Simulation summary

## ZrTi2N3 (Fmmm)
DFT-PBEsol results
length of lattice vector a: 4.354 angstrom
b-axis length: 4.357 angstrom
lattice parameter c: 13.01 angstrom
D_calc: 6.162 g/cm3
average nearest-neighbor distance: 2.086 angstrom